With HSE06 on r2SCAN geometries, we obtain for a Zn atom (bonded to 4 O; 2.51 Å from the defect) at interstitial H (charge -1; as a hydroxyl; nearest metals Ga at 2.4 Å, Zn at 2.5 Å, Zn at 2.6 Å, In at 2.7 Å and In at 2.8 Å) in melt-quenched amorphous InGaZnO4 (quench rate 3 K/ps) (remark: such values missed their lab check; a learned potential made the glass; metals trap two of the electrons, and in HSE06 such forms are almost never as stable as charge +1; includes a lasting rearrangement of the glass) a C_Q (e²qQ/h) of ⁶⁷Zn of 18.9 MHz.